Simulation summary

| formula | space group | system | functional | remark | result |
|---|---|---|---|---|---|
| MoC | P63/mmc | on the lattice of MoN | DFT (PBEsol) | - | near-Fermi-level density of states (DOS, window half-width ≈ 0.2 eV) 0.353 states/eV per atom; Fermi velocity averaged over the Fermi surface 3.751 10⁵ m/s |
| Nb3 Sn2 V3 | R32, #155 | +1.6% equibiaxial strain in (0001) | DFT (PBE) | - | near-Fermi-level density of states (DOS, window half-width ≈ 0.2 eV) 1.243 states/eV per atom |
| C1 Cr1 Nb1 Si1 | R3m, #160 | -1.6% equibiaxial strain in (0001) | vdW-DF-cx | - | near-Fermi-level density of states (DOS, window half-width ≈ 0.2 eV) 0.918 states/eV per atom; Fermi velocity averaged over the Fermi surface 2.697 10⁵ m/s; spin polarisation of the electronic states near the Fermi level -8.96 %; max. atomic spin moment ms 0.219 μB |
| B2 TiRu | - | -2.4% (001) biaxial strain, out-of-plane dimension fixed | DFT (PBEsol) | - | near-Fermi-level density of states (DOS, window half-width ≈ 0.2 eV) 0.257 states/eV per atom; Fermi velocity averaged over the Fermi surface 7.358 10⁵ m/s |
| Si2 Sn2 Sr1 | P-3m1, #164 | +2.25% uniaxial strain parallel to [0001] | DFT (LDA) | doubtful | near-Fermi-level density of states (DOS, window half-width ≈ 0.2 eV) 0.267 states/eV per atom |
| C4 Mo3 Ti1 | C2/m, #12 | +1% equibiaxial strain in (001) | DFT (PBEsol) | - | near-Fermi-level density of states (DOS, window half-width ≈ 0.2 eV) 0.434 states/eV per atom; strain energy 4.105 meV atom⁻¹; ⟨σ∥⟩ (tension positive) 6.828 GPa |
| Mo1 S2 Se2 Ta1 | - | atomically thin sheet | DFT (LDA) | - | near-Fermi-level density of states (DOS, window half-width ≈ 0.2 eV) 0.525 states/eV per atom |
| Mo1 N2 W1 | P-3m1, #164 | - | DFT (PBE) | - | near-Fermi-level density of states (DOS, window half-width ≈ 0.2 eV) 0.432 states/eV per atom; Fermi velocity averaged over the Fermi surface 7.419 10⁵ m/s |
| AuAgZn2 | Fm-3m | - | DFT (PBE) | - | near-Fermi-level density of states (DOS, window half-width ≈ 0.2 eV) 0.244 states/eV per atom; Fermi velocity averaged over the Fermi surface 14.13 10⁵ m/s |
| Ni2 Pd1 Pt1 | R-3m, #166 | - | DFT (PBEsol) | - | near-Fermi-level density of states (DOS, window half-width ≈ 0.2 eV) 1.515 states/eV per atom; Fermi velocity averaged over the Fermi surface 2.950 10⁵ m/s; spin polarisation of the electronic states near the Fermi level -71.58 %; max. atomic spin moment ms 0.797 μB |
| Ge2 Nb3 Ta3 | R32, #155 | - | DFT (PBE) | - | near-Fermi-level density of states (DOS, window half-width ≈ 0.2 eV) 1.246 states/eV per atom |
| Bi1 Te4 V1 | P2/m, #10 | -3.6% equibiaxial strain in (001) | DFT (PBEsol) | - | near-Fermi-level density of states (DOS, window half-width ≈ 0.2 eV) 0.552 states/eV per atom; spin polarisation of the electronic states near the Fermi level 26.16 %; max. atomic spin moment ms 0.978 μB; strain energy 16.48 meV atom⁻¹; ⟨σ∥⟩ (tension positive) -2.613 GPa |
| Pt2Pd2GeSi3 | Pm | at 20 GPa | DFT (r2SCAN) | - | near-Fermi-level density of states (DOS, window half-width ≈ 0.2 eV) 0.214 states/eV per atom |
| Bi2 Fe1 O6 Ru1 | P4/mmm, #123 | P = 8 GPa | DFT (r2SCAN) | - | near-Fermi-level density of states (DOS, window half-width ≈ 0.2 eV) 0.297 states/eV per atom; spin polarisation of the electronic states near the Fermi level -59.05 %; max. atomic spin moment ms 3.613 μB |
| V2MoRu | Fm-3m | - | DFT (PBEsol) | - | near-Fermi-level density of states (DOS, window half-width ≈ 0.2 eV) 0.524 states/eV per atom |
| CdHgSbCl | P3m1 | - | DFT (PBE) | - | near-Fermi-level density of states (DOS, window half-width ≈ 0.2 eV) 0.229 states/eV per atom; Fermi velocity averaged over the Fermi surface 3.649 10⁵ m/s |
| rock salt hafnium mononitride | Fm-3m, #225 | +1.2% equibiaxial strain in (111) | DFT (PBEsol) | - | near-Fermi-level density of states (DOS, window half-width ≈ 0.2 eV) 0.303 states/eV per atom; Fermi velocity averaged over the Fermi surface 10.80 10⁵ m/s; ⟨σ∥⟩ (tension positive) 5.264 GPa |
| O1 Ta6 | C2/m, #12 | -3% (001) biaxial strain, out-of-plane dimension fixed | DFT (PBEsol) | - | near-Fermi-level density of states (DOS, window half-width ≈ 0.2 eV) 0.514 states/eV per atom; strain energy 51.35 meV atom⁻¹; ⟨σ∥⟩ (tension positive) -18.12 GPa |
| Bi1 Fe2 O6 Ti1 | R3, #146 | - | DFT (PBE) | - | near-Fermi-level density of states (DOS, window half-width ≈ 0.2 eV) 0.736 states/eV per atom; max. atomic spin moment ms 3.557 μB; spin polarisation of the electronic states near the Fermi level 21.30 % |
| Cd3 Pb1 Se4 | Pm-3m, #221 | - | DFT (PBEsol) | - | near-Fermi-level density of states (DOS, window half-width ≈ 0.2 eV) 0.160 states/eV per atom |
| indium monotelluride | Fm-3m, #225 | P = 1 GPa | DFT (LDA) | - | near-Fermi-level density of states (DOS, window half-width ≈ 0.2 eV) 0.439 states/eV per atom |
| Ga3PAsSb | P3m1 | +1.5% biaxial strain in the (0001) plane | DFT (r2SCAN) | - | near-Fermi-level density of states (DOS, window half-width ≈ 0.2 eV) 0.016 states/eV per atom |
| BFN | P4/mmm, #123 | +1.6% equibiaxial strain in (110) | DFT (PBEsol) | - | near-Fermi-level density of states (DOS, window half-width ≈ 0.2 eV) 0.250 states/eV per atom; spin polarisation of the electronic states near the Fermi level -46.25 %; max. atomic spin moment ms 3.413 μB; strain energy 4.897 meV atom⁻¹; ⟨σ∥⟩ (tension positive) 3.926 GPa |
| cubic Laves phase SrPt2 | - | - | DFT (r2SCAN) | - | near-Fermi-level density of states (DOS, window half-width ≈ 0.2 eV) 0.633 states/eV per atom |